Calculations on SrHfO3 (space group P4/mbm) (-1.5% biaxial strain in the (110) plane) with DFT (PBEsol) yield an out-of-plane strain normal to (110) of 0.784 %.
With DFT (r2SCAN), we obtain for W3MoO12 (space group P4/mmm) (-2.4% biaxial strain in the (110) plane) an out-of-plane strain normal to (110) of 1.897 %.
With DFT (PBEsol), we obtain for Sb2 Th1 (space group P4/nmm) (-0.75% biaxial strain in the (110) plane) an out-of-plane strain normal to (110) of 0.422 %.
With DFT (PBE), we obtain for Co1 Mn1 Sn4 (space group I422) (+1.5% biaxial strain in the (110) plane) (remark: doubtful) an out-of-plane strain normal to (110) of -0.707 %.
Calculations on NiCuAl2 (space group P4/mmm) (-4.5% biaxial strain in the (110) plane) with DFT (PBE) yield an out-of-plane strain normal to (110) of 3.228 %.
Calculations on Al1 B2 In1 Sb4 (space group P-4m2) (+2% biaxial strain in the (110) plane) with DFT (PBE) yield an out-of-plane strain normal to (110) of -2.039 %.
Calculations on Al5 Cu1 W2 (space group P4/mmm) (+1.6% biaxial strain in the (110) plane) with DFT (PBE) (remark: doubtful) yield an out-of-plane strain normal to (110) of -0.491 %.
With DFT (PBEsol), we obtain for As1 Ga4 P2 Sb1 (space group I-4) (+1.6% biaxial strain in the (110) plane) an out-of-plane strain normal to (110) of -0.828 %.
Calculations on Co2 Mn2 N1 (space group P4/mmm) (+1% biaxial strain in the (110) plane) with DFT (PBEsol) yield an out-of-plane strain normal to (110) of -0.554 %.
Calculations on SnSi2 (space group I-4m2) (+0.8% biaxial strain in the (110) plane) with DFT (r2SCAN) yield an out-of-plane strain normal to (110) of -0.645 %.
Calculations on tetragonal WO3 (space group P4/nmm) (-1.5% biaxial strain in the (110) plane) with DFT (PBE) yield an out-of-plane strain normal to (110) of 0.233 %.
Calculations on stannite Cu2ZnSnSe4 (-2.4% biaxial strain in the (110) plane) with DFT (PBEsol) yield an out-of-plane strain normal to (110) of 2.241 %.
Calculations on La1 O7 Rb1 Ta2 (space group P4/mmm) (+2% biaxial strain in the (110) plane) with DFT (r2SCAN) yield an out-of-plane strain normal to (110) of -1.132 %.
With DFT (r2SCAN), we obtain for stannite Cu2CdGeSe4 (space group I-42m) (+1.5% biaxial strain in the (110) plane) an out-of-plane strain normal to (110) of -1.208 %.
With DFT (r2SCAN), we obtain for As1 B2 N1 (space group P-4m2) (+1% biaxial strain in the (110) plane) an out-of-plane strain normal to (110) of -0.478 %.
With DFT (PBEsol), we obtain for high-temperature tetragonal La2CuO4 (+3.6% biaxial strain in the (110) plane) an out-of-plane strain normal to (110) of -3.384 %.
With DFT (PBEsol), we obtain for O6 Pb1 Ru2 Sr1 (space group I-42m) (+0.5% biaxial strain in the (110) plane) an out-of-plane strain normal to (110) of -0.420 %.
Calculations on Co2 Ni1 Si6 (space group I4/mmm) (+0.8% biaxial strain in the (110) plane) with DFT (PBE) yield an out-of-plane strain normal to (110) of -0.936 %.
With DFT (r2SCAN), we obtain for Cd1 Mg2 Se4 Zn1 (space group P4/mmm) (-0.75% biaxial strain in the (110) plane) an out-of-plane strain normal to (110) of 0.517 %.
Calculations on Na2BaNBr (space group P4/mmm) (+1% biaxial strain in the (110) plane) with DFT (PBEsol) yield an out-of-plane strain normal to (110) of -0.395 %.
Calculations on FePtNi6 (space group P4/mmm) (-0.5% biaxial strain in the (110) plane) with DFT (PBEsol) yield an out-of-plane strain normal to (110) of 0.372 %.
Calculations on Au1 Pt1 (space group P4/mmm) (-0.5% biaxial strain in the (110) plane) with DFT (PBEsol) yield an out-of-plane strain normal to (110) of 0.814 %.
Calculations on tetragonal BaTiO3 (-1.2% biaxial strain in the (110) plane) with DFT (PBE) yield an out-of-plane strain normal to (110) of 0.598 %.
Calculations on Co4NiSi10 (space group I4/mmm) (-2% biaxial strain in the (110) plane) with DFT (PBEsol) yield an out-of-plane strain normal to (110) of 2.619 %.